Simulation summary

With optPBE-vdW, we obtain for Fe substituting for Se (FeSe) (site 1 of 2) in ε-indium monoselenide (25% Fe substitution) (remark: doubtful: the moment doesn't fit the electron count, so bands are partly filled on this k-mesh) a net magnetic moment of the simulation cell (spin only) of 1.776 μ_B and a largest atomic spin magnetic moment of 2.048 μ_B.
With HSE06, we obtain for a neutral Cu self-interstitial (Cu_{i}) in hexagonal HfCu2Al in P63/mmc, no. 194 (relative to the pure elements, supercell of 32 atoms) (remark: doubtful: it includes the strain energy of another functional's geometry) a formation energy of 0.38 eV.
Calculations on a neutral vacancy on the Mg sublattice (VMg) (site 1 of 2) in tetragonal Mg2CdZnO4 in P4/mmm, no. 123 (32-atom supercell) with PBE0 (remark: doubtful: the moment doesn't fit the electron count, so bands are partly filled on this k-mesh) yield a theoretical largest eigenvalue gap in the neighborhood of the Fermi level of 2.176 eV, a theoretical electronic gap between occupied and empty levels of 0.000 eV, a net magnetic moment of the simulation cell (spin only) of 1.5 μ_B and a largest atomic spin magnetic moment of 0.264 μ_B.
Calculations on a (001) surface slab of VMo (t_film ≈ 12 Å, surface ∥ parent {100}_cubic, outermost Mo → Re) with LDA yield a density of states within about 0.2 eV of the Fermi energy of 1.090 states/eV per atom.
Calculations on the (110) surface of Ta2AuAl in P4mm (6.0 Å film) with WC (remark: doubtful) yield a density of states within about 0.2 eV of the Fermi energy of 0.693 states/eV per atom.
Calculations on a (10-10)-oriented surface of hexagonal Zr2CoGa3 in P63/mmc, no. 194 (9.0 Å slab) with HSE06 yield an E_vac − E_F of 3.69 eV.
Calculations on trigonal Ba2SrFe2SnO9 in P-3m1, no. 164 with HSE06 yield a density of states within about 0.4 eV of the Fermi energy of 0.061 states/eV per atom, a spin polarisation of the electronic states near the Fermi level of 86.71 %, a maximum zone-centre vibrational frequency of the computational cell of 739.3 cm-1 and a largest atomic spin magnetic moment of 3.703 μ_B.
Calculations on Ca2ZrSnP3N in Pm with MACE-MPA-0 (machine-learned potential) yield a shear modulus (VRH average) of 35.27 GPa, a modulus of elasticity (Hill average) of 91.31 GPa, a maximum zone-centre vibrational frequency of the computational cell of 397.9 cm-1, an enthalpy of mixing ΔH_mix from the P2/m end members Ca2ZrSnN4 and Ca2ZrSnP4 of 61.93 meV per atom, a Voigt-Reuss-Hill Poisson ratio ν_VRH of 0.294 and an isotropic aggregate V_P of 5.455 km/s.
With HSE06, we obtain for a (100)-oriented surface of tetragonal BeAg2SnTe4 in I-42m, no. 121 (9.1 Å slab) an electron affinity of 4.23 eV.
With PBEsol, we obtain for V2Mo3 in R-3m a formation energy of -0.13 eV atom⁻¹.
Calculations on Mn7VB8 in P-1 (middle pair) with SOGGA yield a density of states within about 0.4 eV of the Fermi energy of 0.705 states/eV per atom, a spin polarisation of the electronic states near the Fermi level of 25.49 %, a net magnetic moment of the simulation cell (spin only) of 22.18 μ_B and a largest atomic spin magnetic moment of 1.755 μ_B.
Calculations on a (100)-oriented surface of tetragonal RuIr2Cu2Al4 in I-4m2, no. 119 (6.1 Å slab) with PBEsol yield a surface energy σ of 0.92 J/m^2.
Calculations on monoclinic HfTi2SiO8 in P2, no. 3 with HSE06 yield a theoretical largest eigenvalue gap in the neighborhood of the Fermi level of 4.178 eV and a theoretical electronic gap between occupied and empty levels of 4.178 eV.
Calculations on a (110)-oriented surface of orthorhombic Cu3AsTe4 in Pmn21, no. 31 (10.9 Å slab) with PBEsol yield a density of states within about 0.2 eV of the Fermi energy of 0.584 states/eV per atom.
Calculations on a neutral Co vacancy in a sheet of CoFCl (36-atom cell) with PBEsol yield a net magnetic moment of the simulation cell (spin only) of 35 μ_B and a largest atomic spin magnetic moment of 2.610 μ_B.
With PET-OMat-S (machine-learned potential), we obtain for a neutral Cu vacancy in TiRhCuSn in F-43m (32-atom cell, from the pure elements) a formation energy of -0.35 eV.
With SOGGA, we obtain for neutral antisite Sn on the Zn sublattice (SnZn) in a sheet of SnZnSeTe (36-atom supercell) (remark: doubtful) an electron affinity of 4.70 eV.
With WC, we obtain for the (100) surface of CoPt3 in I4/mmm (5.7 Å film) (remark: doubtful: it includes the strain energy of another functional's geometry) a surface energy σ of 2.59 J/m^2.
Calculations on orthorhombic Cu2HgSiSe2Te2 in Fmm2, no. 42 with PET-MAD-S 1.6 (machine-learned potential) yield a formation energy of -0.24 eV atom⁻¹.
With HSE06, we obtain for trigonal LaAgSe2O8 in P-3m1, no. 164 a formation energy of -1.30 eV atom⁻¹.
With r2SCAN, we obtain for a (100)-oriented surface of tetragonal Ba2MgF6 in I4/mmm, no. 139 (8.0 Å slab) an electron affinity of 0.93 eV.
Calculations on the (11-20) surface of SrMnTeO6 in P312 (7.6 Å film) with HSE12 yield a theoretical energy gap of 3.59 eV.
With PBEsol, we obtain for Zr3CoNi2Al3 in P-62m a formation energy of -0.63 eV atom⁻¹.
Calculations on a neutral Ga vacancy (site 1 of 4) in InGa4AsSb4 in Cm (30-atom cell, from the pure elements) with HSE06 (remark: doubtful: it includes the strain energy of another functional's geometry) yield a formation energy of 2.91 eV.